| Compound | Symmetry | Method | Result |
|---|---|---|---|
| 2H-NbTe2 | P63/mmc | r²SCAN+rVV10 | magnetic moment per atom 0.0 Bohr magnetons per atom |
| α-ZnP2 | P43212 | r2SCAN | P–P nearest-neighbor distance 2.17 Å; nearest-neighbour bond length d(Zn–P) 2.35 Å |